First-principles data

BaAl2B2O7 (R32)
functional: r2SCAN
crystallographic density Dx: 3.022 g cm⁻³
mean nearest-neighbor separation: 1.562 Å
unit-cell edge length a: 5.022 Å
c-axis lattice parameter: 24.52 Å
mean separation ⟨d⟩ between aluminum and its 4 closest neighbors: 1.746 Å
experiment: a = 5.001, c = 24.387 Å (single crystal)

MnPtCo (#44)
functional: PBEsol
remark: doubtful
crystallographic density Dx: 13.96 g cm⁻³
mean nearest-neighbor separation: 2.541 Å
unit-cell edge length a: 2.618 Å
lattice constant b: 3.591 Å
c-axis lattice parameter: 7.817 Å
⟨d⟩ from the Mn site to its 12 NNs: 2.585 Å

AlNi4Lu (#216)
functional: r2SCAN
crystallographic density Dx: 9.250 g cm⁻³
mean nearest-neighbor separation: 2.524 Å
unit-cell edge length a: 6.794 Å
⟨d⟩ from the Al site to its 16 NNs: 2.846 Å

NbTaSiGe (#25)
functional: PBEsol
crystallographic density Dx: 9.650 g cm⁻³
mean nearest-neighbor separation: 2.677 Å
unit-cell edge length a: 3.188 Å
lattice constant b: 4.055 Å
c-axis lattice parameter: 4.986 Å
⟨d⟩ from the Ta site to its 12 NNs: 2.860 Å

Zn3SeTe2 (#115)
functional: r2SCAN
crystallographic density Dx: 5.527 g cm⁻³
mean nearest-neighbor separation: 2.564 Å
unit-cell edge length a: 4.227 Å
c-axis lattice parameter: 17.83 Å
⟨d⟩ from the Zn site to its 4 NNs: 2.585 Å

Cd3SrO4 (#221)
functional: HSE06
crystallographic density Dx: 7.250 g cm⁻³
mean nearest-neighbor separation: 2.410 Å
unit-cell edge length a: 4.820 Å
⟨d⟩ from the Cd site to its 6 NNs: 2.410 Å

ZrSnO4 (I41/amd)
functional: HSE06
crystallographic density Dx: 5.797 g cm⁻³
mean nearest-neighbor separation: 1.957 Å
unit-cell edge length a: 6.786 Å
c-axis lattice parameter: 6.815 Å
⟨d⟩ from the Zr site to its 8 NNs: 2.244 Å

AuLa2CaSr (#123)
functional: r2SCAN
crystallographic density Dx: 4.809 g cm⁻³
mean nearest-neighbor separation: 3.208 Å
unit-cell edge length a: 5.926 Å
c-axis lattice parameter: 5.924 Å
⟨d⟩ from the Au site to its 6 NNs: 2.963 Å